1. Li3Ta8Ir8Ga3Sn5 [R3m]: r2SCAN incompressibility 195 GPa
2. Hf5Os6Ga2 [I4/mmm, No. 139], isolated Cu impurity: PBEsol enthalpy of dissolution per Cu atom 0.89 eV, dissolution energy of copper at saturation 0.93 eV, ΔV per Cu atom -2.2 Å3, ΔH_sol(saturation) − ΔH_sol(elemental reference) 0.04 eV
3. LuPaO4 [I41/amd]: r2SCAN incompressibility 217 GPa
4. AgBi2TaTe2O10 [P-1], (1-10) surface: r2SCAN (remark: perhaps lowered by a distortion) E_surf 0.38 J/m^2
5. Mn2Co11Pt7 [P-1, No. 2]: r2SCAN incompressibility 203 GPa
6. Gd7Ti5O20 [P1, No. 1]: HSE06 theoretical bandgap energy 2.25 eV
7. CdI2-type rhodium ditelluride(0001) surface, sites: 1: RPA, on RPBE's structures E_ads(O) from the RPA 2.48 eV, RPA adsorption energy of OH 0.84 eV, ΔE_O* − ΔE_OH* at the RPA level 1.64 eV
8. SbTe5 [P2/m, No. 10]: r2SCAN+rVV10 average volume per atom 31.7 Å³/atom
9. AgMg15O16 [I4/mmm]: r2SCAN crystallographic density Dx 3.96 g/cm³, energy above the lowest-energy combination of other phases 43 meV atom⁻¹, cohesive energy 5.07 eV atom⁻¹
10. BeAl2SiAs4 [I-4, No. 82]: r2SCAN magnetization M 0.00 μ_B/atom
11. Ti4Re2OsPd [P4/mmm], (102) surface: r2SCAN E_surf 2.97 J/m^2
12. Mo5Ga(0001) surface [P-3m1, No. 164]: r2SCAN work function Φ 4.58 eV
13. Pd6SiSb(210) surface [Pmc21, No. 26]: r2SCAN E_surf 1.19 J/m^2
14. Zr2VAl3(01-12) surface [R-3m, No. 166]: r2SCAN E_surf 2.08 J/m^2
15. TaPd12 [Im-3, No. 204]: r2SCAN theoretical bandgap energy 0.00 eV
16. NiIrSn2 [Pnnm, No. 58]: r2SCAN+rVV10 magnetization M 0.00 μ_B/atom
17. LiZnSnSbO6(11-20) surface [R3, No. 146]: band alignment in G0W0 (on r2SCAN's bands) (remark: a learned potential puts a cut that couldn't be used 0.78 J/m² lower) G0W0 ionization potential 9.40 eV, EA (G0W0, most stable surface) 4.91 eV
18. Ba2ScGaSnO3(001) surface [P4/nmm, No. 129]: r2SCAN work function Φ 1.33 eV
19. Ca2Ti3Ge4 [P21/c, No. 14]: r2SCAN maximum magnetic moment on an individual atom 0.60 Bohr magnetons, saturation magnetic polarisation Js 0.14 T, magnitude of the spin polarisation of the Fermi-level density of states 47 %, energy gain of the FM state over the most stable alternative spin configuration 10.2 meV per magnetic atom
20. AlTaO4 [C2/m]: r2SCAN heat of formation -3.21 eV atom⁻¹
21. Cs5HI4(121) surface [P4/m, No. 83], against: Si: band alignment in G0W0 (on r2SCAN's bands) (remark: about 0.6 eV less on a face of like energy; the crystal distorts in a learned potential) G0W0 ionization potential 5.48 eV, depth of the G0W0 quasiparticle conduction band edge below the vacuum level 0.17 eV, G0W0 hole injection barrier from silicon at the most stable surface -0.45 eV, lowest carrier injection barrier from silicon in single-shot GW -0.45 eV
22. Ta2TcB2(201) surface [P4/mbm, No. 127]: RPBE (remark: on (201), next to B, Ta and Tc) activation barrier Ea for dissociating gaseous N2 on the surface, calculated with the RPBE functional 0.72 eV, final-state energy EFS for N2 dissociation (adjacent fragments, RPBE) -1.73 eV
23. InAl4N5 [P21, No. 4]: r2SCAN crystallographic density Dx 4.32 g/cm³, energy above the lowest-energy combination of other phases 18 meV atom⁻¹, cohesive energy 5.38 eV atom⁻¹
24. chalcostibite copper antimony disulphide: HSE06 theoretical minimum direct energy gap 1.67 eV [experiment: smallest direct gap 1.6 eV (300 K, optical absorption)]